Calculated properties

Compound, Space group, Functional, Remark, ΔE_mix vs. I4/m Sr4CaO5 and I4/m Ba4CaO5 [meV atom⁻¹]
Ba2Sr2CaO5, Cm, HSEsol+SOC, doubtful: the cell and its end members may not have kept one structure, 22.80